{"formula": "Ti2VCN2", "sg": "P-3m1, #164", "xc": "GGA-PBE", "remark": "doubtful; without LO-TO splitting", "ω_max(Γ) [cm^-1]": 666}